a Si dangling bond (backed by two C and one N) with added F near the interface of nitrided SiO2 on 4H-SiC(11-20), 0.7 Å into the 4H-SiC from interface 1
functional: DFT (r2SCAN)
remark: one site in one model; shallow levels aren't counted; a lower structure may be missing
thermodynamically stable charge state over the entire 4H-SiC band gap: 0.00 e